{"compound": "NbO2", "space_group": "Fm-3m", "expt.": "NbO2 (tetragonal, I41/a): bulk modulus = 235.42 GPa (296 K, adiabatic, Hill average from single-crystal constants, ultrasonic pulse)", "method": "MACE-MPA-0 (machine-learned potential)", "bulk modulus [GPa]": 276}
{"compound": "InB2P2Sb", "space_group": "P3m1", "method": "DFT (PBEsol)", "bulk modulus [GPa]": 90}